Simulation summary

Crystal & Space group & Functional & Result & measured \\
\hline
La$_{3}$YC$_{6}$ & R3c & r²SCAN & crystal density 5.84 g/cc; energy above the lowest-energy combination of other phases 38 meV atom⁻¹; D(E$_{F}$) 0.22 per eV per atom & - \\
PbGeO3 & R-3 & rev-vdW-DF2 & crystal density 6.99 g/cc; energy above the lowest-energy combination of other phases -5 meV atom⁻¹ & PbGeO3 (phase not stated): density 6.54 g/cm³ (single crystal) \\
ZnGa$_{2}$SiN$_{4}$ & I-42m & r²SCAN & crystal density 5.56 g/cc; energy above the lowest-energy combination of other phases 11 meV atom⁻¹; cohesive energy (E$_{coh}$) 4.67 eV per atom & - \\
Rb$_{2}$PdH$_{3}$ & Immm & r²SCAN+rVV10 & crystal density 4.20 g/cc; energy above the lowest-energy combination of other phases 44 meV atom⁻¹; cohesive energy (E$_{coh}$) 2.46 eV per atom; D(E$_{F}$) 0.14 per eV per atom & - \\
Sc$_{2}$Ga$_{5}$Sn & P4/mmm & r²SCAN & crystal density 6.34 g/cc; energy above the lowest-energy combination of other phases 56 meV atom⁻¹; cohesive energy (E$_{coh}$) 3.62 eV per atom; D(E$_{F}$) 0.32 per eV per atom & - \\
ScFeP & Pnma & r²SCAN & crystal density 5.05 g/cc; cohesive energy (E$_{coh}$) 5.09 eV per atom; D(E$_{F}$) 0.193 per eV per atom & - \\
PbGeSe$_{2}$ & R3m & r²SCAN+rVV10 & crystal density 7.09 g/cc; energy above the lowest-energy combination of other phases 66 meV atom⁻¹; cohesive energy (E$_{coh}$) 3.53 eV per atom & - \\
AlTh3Br3 & Pm-3m & GGA-PBEsol & crystal density 7.63 g/cc; D(E$_{F}$) 1.67 per eV per atom & - \\
AgO$_{2}$ & Cccm & r²SCAN & crystal density 5.92 g/cc; energy above the lowest-energy combination of other phases 205 meV atom⁻¹; cohesive energy (E$_{coh}$) 2.76 eV per atom; D(E$_{F}$) 0.32 per eV per atom & - \\
LiRh$_{2}$Al & Fm-3m & r²SCAN & crystal density 7.87 g/cc; energy above the lowest-energy combination of other phases 29 meV atom⁻¹; cohesive energy (E$_{coh}$) 4.70 eV per atom; D(E$_{F}$) 0.49 per eV per atom & - \\
ThCoBi & F-43m & r²SCAN+rVV10 & crystal density 11.70 g/cc; energy above the lowest-energy combination of other phases 62 meV atom⁻¹; cohesive energy (E$_{coh}$) 5.08 eV per atom & - \\
β-K$_{2}$CrO$_{4}$ & - & r²SCAN+rVV10 & crystal density 2.88 g/cc; energy above the lowest-energy combination of other phases -169 meV atom⁻¹; cohesive energy (E$_{coh}$) 4.61 eV per atom & density 2.732 g/cm³ \\